{"formula": "La2MgCu2", "sg": "P4/mbm", "xc": "r2SCAN", "CIE 1976 lightness": 77, "redness (a*)": 3, "b* value": 6, "CIELAB chroma": 7}